Computed values

Formula  Method  Remark  Result
the gas-phase reaction SiH4 → SiH2 + H2  r²SCAN-D4//PBE0-D3(BJ)  -  ΔrH(298 K) 255.1 kJ mol⁻¹
gas-phase reaction B(NHtBu)3 → B(NH2)(NHtBu)2 + Me2C=CH2  ωB97M-V//PBE0-D3(BJ)  not checked against measurements  ΔrH(298 K) 57.6 kJ mol⁻¹; reaction Gibbs free energy at 298 K and 1 bar -5 kJ mol⁻¹; reaction Gibbs free energy at 500 K and 1 bar -49 kJ mol⁻¹; reaction Gibbs free energy at 700 K and 1 bar -93 kJ mol⁻¹
bimolecular gas-phase addition step HCHO + MoO2I2 → Mo(HCOO)(OH)I2  PW6B95-D3(BJ)//ωB97X-D3(BJ)  not checked against measurements  reaction enthalpy ΔH_r (298 K) -54.9 kJ mol⁻¹
ligand redistribution SiHCl3(g) + Al(C2H5)3(g) → SiHCl2CH2CH3(g) + Al(C2H5)2Cl(g)  r²SCAN-D4//ωB97X-D3(BJ)  not checked against measurements  reaction enthalpy ΔH_r (298 K) -104.6 kJ mol⁻¹
the gas-phase reaction CH3C(O)CHCCH2 → CH3CO + CH2CCH  optB88-vdW//PBE0-D3(BJ)  not checked against measurements  heat of reaction, ΔH, at 298 K 308.6 kJ mol⁻¹
the gas-phase oxidative addition Co(CO)3 + SiH2Cl2 → CoH(SiHCl2)(CO)3  PBE0-D3(BJ)//ωB97X-D3(BJ)  the same calculation in ωB97M-V missed its lab check on transition metals' reaction enthalpies; the bond is only partly broken in the product  reaction enthalpy ΔH_r (298 K) -63.2 kJ mol⁻¹
the gas-phase oxidative addition Ru(CO)4 + CH3OH → RuH(CH3O)(CO)4  r²SCAN-D4//ωB97X-D3(BJ)  the same calculation in ωB97M-V missed its lab check on transition metals' reaction enthalpies  reaction enthalpy ΔH_r (298 K) -38.1 kJ mol⁻¹
gas-phase reaction ZrCl3(NEt2) → ZrHCl3 + EtN=CHMe  CCSD(T)//PBE0-D3(BJ)  not checked against measurements  ΔrH(298 K) 219.9 kJ mol⁻¹